Calculated properties

ramsdellite titania (Pnma); HSE06; electronic contribution to the dielectric constant 5.13; refractive index 2.26; birefringence Δn 0.369; reflectance in the transparent region below the gap 0.150; electronic dipole polarizability 4.70 Å³ per formula unit; vs observed: TiO2 (phase not stated): refractive index 2.49 (at 760 nm); TiO2 (rutile, P42/mnm): electronic permittivity 7.37 (weighted mean over directions), size of the birefringence 0.2869 (at 589 nm, 298 K)
nickel(II) orthosilicate (Fd3̄m); r2SCAN+U; one-dimensional r.m.s. amplitude of vibration of nickel atoms at 0 K 0.037 Å; one-dimensional r.m.s. amplitude of vibration of silicon atoms at 0 K 0.038 Å; one-dimensional r.m.s. amplitude of vibration of oxygen atoms at 0 K 0.050 Å
ordered Hf₀.₇₅Ti₀.₂₅O₂ (P1̄); r2SCAN; average linear TEC at T = 100 K 4.4 ppm/°C; average linear TEC at T = 200 K 7.4 ppm/°C; average linear TEC at room temperature 8.8 ppm/°C; average linear TEC at T = 400 K 9.5 ppm/°C; average linear TEC at T = 500 K 9.9 ppm/°C; average linear TEC at T = 700 K 10.3 ppm/°C
Nb3Te (Pm-3n), Te 3d core level, reference: NiTe2, in space group 164; r2SCAN; core-level binding energy referenced to the Fermi level 574.35 eV; core-level shift 1.73 eV; ΔBE (initial-state contribution) 1.20 eV; final-state part of the XPS binding energy shift 0.52 eV
BaO₆Sc₂Sr₂ (I4/mmm), n-type carriers; r2SCAN + spin-orbit coupling; (S²σ/τ)_max at room temperature 5.8 ×10¹⁰ W/(m K² s); (S²σ/τ)_max at T = 600 K 12 ×10¹⁰ W/(m K² s); (S²σ/τ)_max at T = 900 K 17 ×10¹⁰ W/(m K² s)
palladium phosphide sulfide (Pbcn), n-type carriers; r2SCAN + spin-orbit coupling (remark: The undoped crystal's own electrons and holes change the coefficient by 10 μV/K or more up to 10¹⁸ per cm³ at 900 K, and the second set's often at heavier doping and lower temperature too. Those values hang on the gap, and on giving electrons and holes the same relaxation time. r2SCAN usually makes a gap too narrow. HSE06 gives these bands a gap of 1.80 eV); Seebeck coefficient α for a doping density of 1e+18/cm³ at room temperature -602 μV/K; Seebeck coefficient α for a doping density of 1e+19/cm³ at room temperature -405 μV/K; Seebeck coefficient α for a doping density of 1e+20/cm³ at room temperature -211 μV/K; Seebeck coefficient α for a doping density of 1e+21/cm³ at room temperature -50 μV/K
AlO₆TaTi (P4₂nm); r2SCAN (remark: has imaginary modes; without LO-TO splitting); highest Γ-point phonon frequency 862 cm⁻¹
GaGeSe (R-3m), at 300 K; r2SCAN+rVV10; median speed of heat-carrying phonons along the lowest-κ direction 1.3 km/s; median lifetime of heat-carrying phonons along the direction of lowest thermal conductivity 180 ps
LiBeP (P4/nmm), holes; r2SCAN + spin-orbit coupling; Seebeck coefficient α for a doping density of 1e+18/cm³ at room temperature 571 μV/K; Seebeck coefficient α for a doping density of 1e+19/cm³ at room temperature 373 μV/K; Seebeck coefficient α for a doping density of 1e+20/cm³ at room temperature 181 μV/K; Seebeck coefficient α for a doping density of 1e+21/cm³ at room temperature 45 μV/K
Cr₂In₂MnS₆ (C2/m); r2SCAN (remark: without LO-TO splitting); highest Γ-point phonon frequency 297 cm⁻¹
Ga₂O₄Pb (Ama2); r2SCAN (remark: signs depend on the cell's orientation); electronic contribution to the electro-optic coefficient r51 -0.06 pm/V; electronic contribution to the electro-optic coefficient r33 -1.35 pm/V; electronic contribution to the electro-optic coefficient r42 0.46 pm/V; electronic contribution to the electro-optic coefficient r13 -0.06 pm/V; electronic contribution to the electro-optic coefficient r23 0.48 pm/V
SrMg2(AsO4)2 (P-1), at 600 K; r2SCAN; cubic anharmonicity of the forces at classical thermal amplitudes as a percentage of the harmonic term 22; % of heat-carrying phonon scattering from 4ph processes 12; Wigner coherence term as a percentage of total κ_L 37